Computed values

formula & system & functional & remark & net Mo atom uptake per ALD cycle at 200 °C [atoms/nm²] & net Mo atom uptake per ALD cycle at 300 °C [atoms/nm²] & net Mo atom uptake per ALD cycle at 400 °C [atoms/nm²] \\
\hline
thermal ALD of Mo on Mo(110) from MoOCl3, then NH3 & doses: 10 Pa for 2 s then 100 Pa for 10 s, with 5 s purges & a mean-field microkinetic model on r2SCAN+rVV10//rev-vdW-DF2 (worse than guessing on published processes) & this model missed its lab check; saturation is unsure, as dense layers rebuild the surface; no growth of Mo, with solid MoN favoured; that may be false, as this functional puts deposition too far uphill & 0.00 & 0.00 & 0.00 \\